Within DFT-r2SCAN, a germanium vacancy close to the interface between SiO2 and Si0.5Ge0.5(001) strained to the Si lattice constant (at a depth of 9.0 Å in the Si0.5Ge0.5 from interface 2, with 2 Ge + 2 Si as nearest neighbors) (remark: one site in one model; a nearby site is lower; a lower state of another sort isn't counted; not converged with the cell's size; the same calculation in HSE06 missed its lab check) is found to have a trap energy E_T − E_V for the -1/-2 transition, with respect to the Si0.5Ge0.5 valence band of 0.25 eV.